Computed values

Within ωB97M-V/SMD//B3LYP-D4, the second transition state in the aqueous cleavage of the Si-O bond of Si(CF3)(OH)2-OSiH3 (a cluster model of a low-k film or a silane's monolayer) by acid hydrolysis with H3O⁺ (3 further explicit waters, etchant at 1 mol/L, associative path; at this point: H transfer) is found to have a Si(central)–O(leaving) Wiberg index of 0.47, an IAO partial charge of the central Si of 1.75 e and an IAO atomic charge on the departing O atom of -0.91 e. the first intermediate in the aqueous cleavage of the Si-O bond of SiF3-OGa(OH)2(H2O) (a cluster model of a silicate of Ga) by HF (3 further explicit waters, etchant at 1 mol/L, associative path; at this point: adduct) was studied in ωB97M-V/SMD//B3LYP-D4, where its Si(central)–O(leaving) Wiberg index equals 0.79, its IAO partial charge of the central Si equals 2.03 e and its IAO atomic charge on the departing O atom equals -1.03 e. Within ωB97M-V/SMD//B3LYP-D4, the first transition state in the aqueous cleavage of the Si-O bond of Si-OH at a corner of the cube Si8O12, whose other corners bear H (a cluster model of SiO2) by OH⁻ (3 further explicit waters, etchant at 1 mol/L, associative path; at this point: Si-O forms and H transfer) is found to have a Si(central)–O(leaving) Wiberg index of 0.77, an IAO partial charge of the central Si of 1.91 e, an IAO atomic charge on the departing O atom of -0.90 e and a forming-bond Si–O Wiberg index of 0.19. intermediate 2 of Si-O bond cleavage of SiF$_{3}$-OSiH$_{3}$, a cluster model of SiO$_{2}$, by H$_{2}$O$_{2}$ in water with the O-O bond of H$_{2}$O$_{2}$ kept intact (3 further explicit waters, etchant at 1 mol/L, associative path; at this point: adduct) was studied in ωB97M-V/SMD//B3LYP-D4, where its Si(central)–O(leaving) Wiberg index equals 0.66, its IAO partial charge of the central Si equals 2.00 e and its IAO atomic charge on the departing O atom equals -1.01 e. Within ωB97M-V/SMD//B3LYP-D4, the first intermediate in the aqueous cleavage of the Si-O bond of Si(OH)$_{2}$F-OSi(OH)$_{3}$ (a cluster model of SiO$_{2}$) by water (2 further explicit waters, in pure water, associative path; at this point: adduct) is found to have a Si(central)–O(leaving) Wiberg index of 0.68, an IAO partial charge of the central Si of 1.94 e and an IAO atomic charge on the departing O atom of -1.03 e. Within ωB97M-V/SMD//B3LYP-D4, the second intermediate in the aqueous cleavage of the Si-O bond of Si(CH3)F2-OSiH3 (a cluster model of a low-k organosilicate) by acid hydrolysis with H3O⁺ (3 further explicit waters, etchant at 1 mol/L, associative path; at this point: adduct) is found to have a Si(central)–O(leaving) Wiberg index of 0.33, an IAO partial charge of the central Si of 1.91 e and an IAO atomic charge on the departing O atom of -0.84 e. Within ωB97M-V/SMD//B3LYP-D4, the first transition state in the aqueous cleavage of the Si-O bond of Si(CH3)2-O in the ring Si(CH3)2O(SiH2O) (a cluster model of a low-k organosilicate) by water (helped by H3PO4) (3 further explicit waters, etchant at 1 mol/L, associative path; at this point: Si-O forms) is found to have a Si(central)–O(leaving) Wiberg index of 0.63, an IAO partial charge of the central Si of 1.69 e, an IAO atomic charge on the departing O atom of -0.98 e and a forming-bond Si–O Wiberg index of 0.04. the second transition state in the aqueous cleavage of the Si-O bond of Si(OH)3-OPO(OH)2 (a cluster model of phosphosilicate glass) by HF with HCl (3 further explicit waters, etchant at 1 mol/L, its parts already together, associative path; at this point: Si-O breaks) was studied in ωB97M-V/SMD//B3LYP-D4, where its Si(central)–O(leaving) Wiberg index equals 0.21, its IAO partial charge of the central Si equals 1.97 e and its IAO atomic charge on the departing O atom equals -0.99 e. Within ωB97M-V/SMD//B3LYP-D4, the first intermediate in the aqueous cleavage of the Si-O bond of Si(OSiH3)F2-OSiH3 (a cluster model of SiO2) by acid hydrolysis with H3O⁺ (6 further explicit waters, etchant at 1 mol/L, associative path; at this point: adduct) is found to have a Si(central)–O(leaving) Wiberg index of 0.71, an IAO partial charge of the central Si of 1.97 e and an IAO atomic charge on the departing O atom of -1.02 e. the third transition state in the aqueous cleavage of the Si-O bond of Si(OH)3-OSi(OH)3 (a cluster model of SiO2) by HF (1 further explicit water, etchant at 1 mol/L, associative path; at this point: 2 H transfers) was studied in ωB97M-V/SMD//B3LYP-D4, where its Si(central)–O(leaving) Wiberg index equals 0.52, its IAO partial charge of the central Si equals 1.92 e and its IAO atomic charge on the departing O atom equals -1.04 e. the third transition state in the aqueous cleavage of the Si-O bond of SiF3-OTi(OH)3 (a cluster model of a silicate of Ti) by HF (3 further explicit waters, etchant at 1 mol/L, associative path; at this point: Si-O forms) was studied in ωB97M-V/SMD//B3LYP-D4, where its Si(central)–O(leaving) Wiberg index equals 0.60, its IAO partial charge of the central Si equals 2.05 e, its IAO atomic charge on the departing O atom equals -0.84 e and its forming-bond Si–O Wiberg index equals 0.05. Within ωB97M-V/SMD//B3LYP-D4, the third transition state in the aqueous cleavage of the Si-O bond of Si(OSiH3)(OH)2-OSiH3 (a cluster model of SiO2) by water (4 further explicit waters, in pure water, associative path; at this point: H transfer) is found to have a Si(central)–O(leaving) Wiberg index of 0.41, an IAO partial charge of the central Si of 1.86 e and an IAO atomic charge on the departing O atom of -0.90 e. Within ωB97M-V/SMD//B3LYP-D4, the second transition state in the aqueous cleavage of the Si-O bond of Si(OSiH$_{3}$)(OH)$_{2}$-OH (a cluster model of SiO$_{2}$) by HF$_{2}$⁻ with NH$_{4}$⁺ (3 further explicit waters, etchant at 1 mol/L, its parts already together, associative path; at this point: H transfer) (remark: the vibrations don't confirm a saddle) is found to have a Si(central)–O(leaving) Wiberg index of 0.69, an IAO partial charge of the central Si of 1.91 e and an IAO atomic charge on the departing O atom of -0.88 e. the intermediate in the aqueous cleavage of the Si-O bond of Si(CH=CH2)(CH3)2-OSiH3 (a cluster model of a silylated oxide or low-k film) by HF2⁻ (3 further explicit waters, etchant at 1 mol/L, associative path; at this point: adduct) was studied in ωB97M-V/SMD//B3LYP-D4, where its Si(central)–O(leaving) Wiberg index equals 0.42, its IAO partial charge of the central Si equals 1.53 e, its IAO atomic charge on the departing O atom equals -0.97 e and its Si–F Wiberg index for the newly created bond equals 0.34.